{"formula": "Ce2O3", "sg": "Ia-3, No. 206", "xc": "r²SCAN+U and HSE06", "vibrational frequency with the highest IR intensity [cm^-1]": 285, "intensity of the strongest infrared line [km/mol]": 1695, "IR intensity summed over all modes [km/mol]": 4339, "highest LO frequency of the IR-active modes [cm^-1]": 540}
{"formula": "Cd3Zn2TeSe4", "sg": "Imm2, No. 44", "xc": "r²SCAN+rVV10 and r²SCAN", "vibrational frequency with the highest IR intensity [cm^-1]": 177, "intensity of the strongest infrared line [km/mol]": 309, "IR intensity summed over all modes [km/mol]": 1632, "highest LO frequency of the IR-active modes [cm^-1]": 230}